Computed values

DFT (r2SCAN) predicts that an O atom (bonded to 2 Ga and 1 Zn; 2.91 Å from the defect) at an O vacancy holding one H (charge -1; as H on metal; the missing O was bonded to 2 In and 1 Zn; nearest metals In at 2.1 Å, In at 2.1 Å, Zn at 2.2 Å, Zn at 2.7 Å and Zn at 3.6 Å) in low-density amorphous InGaZnO4 (4.75 g/cm³) (remark: such values missed their lab check; a learned potential made the glass; metals trap two of the electrons, and in HSE06 such forms are almost never as stable as charge +1) has a ¹⁷O quadrupolar coupling constant C_Q of -4.09 MHz and an asymmetry parameter η of the electric field gradient tensor of 0.66.
r2SCAN+rVV10 gives YCp3 adsorbed on α-cristobalite SiO2(101) with 4.9 single silanols per nm² (adsorbed without dissociation, 0.61/nm²) a surface deformation energy of 0.21 eV, an E_def(adsorbate) of 0.20 eV, an interaction energy between the deformed adsorbate and the deformed surface of -1.89 eV and a nonlocal vdW term of the adsorption energy of -0.59 eV.
transition-state theory on r2SCAN+rVV10 gives MoOF4 adsorbed on a full inhibitor layer of (dimethylamino)trimethylsilane (bound by SiMe3(NMe2) + H* → SiC3H9* + C2H7N; 2.7 per nm²), less one molecule per cell, on amorphous Al2O3 with 7.2 OH per nm² (1.11 nm² cell) (remark: not checked against measurements; one patch of a glass that a learned potential made; the slab has a lower form; with estimated vibrations) an Arrhenius activation energy of molecular desorption at 400 °C of 1.45 eV, a log10 of the prefactor of molecular desorption in s⁻¹ at 400 °C of 17.5, a log10 of the rate constant for non-dissociative desorption in s⁻¹ at 250 °C of 3.6, a log10 of the rate constant for non-dissociative desorption in s⁻¹ at 400 °C of 6.7 and a log10 of the rate constant for non-dissociative desorption in s⁻¹ at 550 °C of 8.6.
rev-vdW-DF2 gives the reaction Hf(N(CH3)2)* → Hf* + N(CH3)2* on Si-terminated HfSi(210) (axes b < c < a) (remark: this method missed its lab check) an activation barrier relative to the adsorbed reactant of 1.55 eV.
r2SCAN+rVV10//rev-vdW-DF2 gives the H2 adsorbate on Ir(111) with an existing adlayer of 1.2 C5H4Me per nm² (surface cell area 1.61 nm²) (remark: the same calculation in rev-vdW-DF2 missed its lab check on clean surfaces; the clean surface's cell may differ in width) a shift in adsorption energy vs. the clean surface (positive if weaker) of -0.03 eV.
optB88-vdW//rev-vdW-DF2 gives the dissociation of adsorbed CHOH into adsorbed HCO and H on the Al/Rh-terminated RhAl(110) surface (remark: not checked against measurements) a reaction energy relative to isolated adsorbed species, without coadsorbate interactions of -0.76 eV.
RPBE on rescaled rev-vdW-DF2 geometries gives Nb(110) with one top-layer Nb atom replaced by W (remark: the same calculation in rev-vdW-DF2 missed its lab check on pure metals) an E_f(W_Nb) with respect to solid W and Nb of 0.42 eV and an E_seg (vs. equivalent site 4.6 Å deep, negative when this site is preferred) of 0.51 eV.
RPBE on r2SCAN+rVV10 geometries gives a shorted capacitor of polar (Pca21) Hf0.5Zr0.5O2 (001) between Rh(111) electrodes (8 cation planes thick, ordered alloy, fcc Rh strained to fit the film, abrupt single-domain model, polarization counted from cubic fluorite) (remark: not checked against measurements; the electrode is strained by up to 5.4%) an electric field across the film thickness (negative when opposing the polarisation) of 1.4 MV/cm.
DFT (r2SCAN) gives heavily doped InGaZnO4 (R3m) in which 3.1×10²¹ boron atoms per cm³ replace 25% of the indium atoms (crystal with Ga and Zn in separate layers, periodic array of neutral dopants, at the undoped r2SCAN lattice, site symmetry m) (remark: not checked against measurements; the host is distorted throughout the cell) an average B nearest-neighbor distance of 2.313 Å, a min. NN distance of B of 1.388 Å, a longest B nearest-neighbor bond length of 3.549 Å, an off-site displacement of the boron atom of 1.140 Å, a mean undoped-host bond length at the substitution site of 2.188 Å and an average linear lattice strain if the cell were allowed to relax of -0.081 %.
DFT-PBEsol gives Sc-substituted polar orthorhombic Hf0.5Zr0.5O2 with Sc on 6.25% of cation sites and 1.56% of the O sites vacant to compensate it ((111) film, +3% biaxial strain, Hf15Zr15Sc2O63 SQS cell, single domain, axis 1 = long axis, axis 3 ∥ P (fluorite reference)) (remark: not checked against measurements) a C44 of 65 GPa, a C55 of 29 GPa and a C66 of 75 GPa.
harmonic transition-state theory on RPBE//rev-vdW-DF2 gives the reaction CH3C(N)NC(CH2)CH2* → CH2C(CH2)N* + CH3CN* on Cu(111) a log₁₀ of the forward rate constant kf (s⁻¹) at 200 °C of -0.1, a log₁₀ of the forward rate constant kf (s⁻¹) at 300 °C of 2.3, a log₁₀ of the forward rate constant kf (s⁻¹) at 400 °C of 4.0 and a log₁₀(k_−1/s⁻¹), reverse step, per site with θ = 1 for each reacting adsorbate, T = 300 °C of 7.5.
DFT (r2SCAN) gives an O atom (neighbours Zn at 1.91 Å (which has 4 O), In at 2.10 Å (6 O), In at 2.14 Å (5 O); 2.8 Å from the defect) at interstitial H (charge -1; as H on metal; nearest metals Zn at 1.7 Å, In at 1.9 Å, Zn at 2.3 Å, In at 2.7 Å and In at 3.3 Å) in amorphous In-Ga-Zn oxide (In:Ga:Zn = 3:1:1) (remark: such values missed their lab check; a learned potential made the glass; usually not the lowest form at this charge; includes a lasting rearrangement of the glass) a ¹⁷O quadrupolar coupling constant C_Q of 5.06 MHz and an asymmetry parameter η of the electric field gradient tensor of 0.74.
r2SCAN+rVV10 on rescaled PBEsol geometries gives a (112)-oriented ScAl3 surface (L12 structure, unreconstructed, vicinal to (111), lowest-energy edge termination in PBEsol at midway chemical potentials, whose least coordinated atom is Sc with 7 neighbours, with 0.33 more Sc atoms per period than the crystal and its terraces would have) (remark: not checked against measurements) an E_surf (chemical potentials midway between the pure elements' limits) of 1.63 J/m^2.
RPBE//rev-vdW-DF2 predicts that the bimolecular surface step from Al(CH3CH(CH2)CH3)3* + TiBr4* to Al(CH3CH(CH2)CH3)3Br* + TiBr3* on Al3Ti(110) terminated by Al atoms (remark: the program warned about an electronic state) has a reaction barrier referenced to the separately adsorbed reactants of 0.06 eV.
hybrid DFT (HSE06) gives fluorine-site phosphorus (PF) in rhombohedral YOF (R-3m) (chemical potentials referenced to the elemental phases) (remark: not checked against measurements) an energy of formation for net charge -2 with the electron chemical potential at the VBM of 18.07 eV.
LAK on r2SCAN geometries predicts that Ga-doped Ge (Fd-3m, 8.1×10²⁰ cm⁻³, 1.85 at.% substitutional Ga) (periodic charge-neutral doping, pristine r2SCAN lattice constants, SOC not included, using the L-valley conduction band edge) (remark: the same calculation in HSE06 missed its lab check) has a rigid-band blue shift of the absorption edge of the undoped host at the same hole density of 0.660 eV, an optical effective mass of the undoped host at the same hole concentration in the rigid-band approximation of 0.303 mₑ and an unscreened plasmon energy of the undoped host at matched hole density in the rigid-band approximation (RBA) of 1.92 eV.
harmonic transition-state theory on rev-vdW-DF2 predicts that the reaction MoCp(CO)2* → Mo(CO)2* + (Cp)* on Mo(110) (remark: this method missed its lab check on barriers; a much lower path may exist; DFT didn't follow the whole path) has a log₁₀ of the forward rate constant kf (s⁻¹) at 200 °C of -4.0, a log₁₀ of the forward rate constant kf (s⁻¹) at 300 °C of -1.1, a log₁₀ of the forward rate constant kf (s⁻¹) at 400 °C of 1.0 and a log₁₀(k_−1/s⁻¹), reverse step, per site with θ = 1 for each reacting adsorbate, T = 300 °C of 4.1.
rev-vdW-DF2//r2SCAN+rVV10 predicts that the reaction NH2* + H2S → SH* + NH3 (surface group's replacement) on GaN (10-10) surface, NH2:Ga = 1:1 and H:N = 1:1 in the top layer, NH2 on Ga and H on N (0.99 nm² surface cell) (remark: not checked against measurements; a higher saddle may lie on the way; the saddle covers only a later part of the step) has a forward barrier from the beginning of the reaction path of 1.05 eV, a relative energy of the transition state (zero = separated reactants) of 0.45 eV and a reverse activation energy from the adsorbed products of 1.26 eV.
PBE0-D3(BJ)//ωB97X-D3(BJ) predicts that the gas-phase dissociative ionization e⁻ + SnCl3(OCH2CF3) → SnCl3 + OCH2CF3⁺ (rearranged) + 2 e⁻ (remark: not checked against measurements) has a thermodynamic threshold (T = 0 K) of 10.87 eV.
DFT (r2SCAN) gives cerium-site sodium (NaCe) in ceria (CeO2) a QTAIM charge of the Na atom with the defect in the +1 charge state of 0.88 e, a QTAIM charge of the Na atom with the defect in the 0 charge state of 0.88 e and a QTAIM charge of the Na atom with the defect in the -3 charge state of 0.89 e.
r2SCAN-D4//ωB97X-D3(BJ) predicts that gaseous CH3I (name: iodomethane) (remark: not checked against measurements) has an AEA (anion consists of loosely bound fragments) of 0.89 eV and an E(neutral) − E(anion) at the optimised anion geometry (weakly bound fragments) of 3.12 eV.
r2SCAN+rVV10 predicts that the reaction Ru(tmm)(CO)3 → Ru(tmm)(CO)2* + CO (Ru(tmm)(CO)3 = tricarbonyl(trimethylenemethane)ruthenium) on amorphous TiO2 with 4.1 OH per nm² (1.46 nm² cell) (remark: one patch of a glass that a learned potential made) has a Ru–O bond length of the newly formed bond in the product of 2.28 Å.
CCSD(T)//PBE0-D3(BJ) gives the gas-phase reaction Ru(PF3)5 → Ru(PF3)4 + PF3 a bond dissociation enthalpy at 298 K of 179.6 kJ/mol.
r2SCAN + harmonic transition-state theory gives N_i diffusion in Al2Au (Fm-3m) (remark: not checked against measurements) a common logarithm of the diffusion constant in m² s⁻¹ at 100 °C of -12.1, a common logarithm of the diffusion constant in m² s⁻¹ at 400 °C of -9.8, a common logarithm of the diffusion constant in m² s⁻¹ at 800 °C of -8.8, a diffusion Ea (local Arrhenius slope, 400 °C) of 0.37 eV and a log10 of the diffusion pre-exponential factor D0 (m²/s) at 400 °C of -7.0.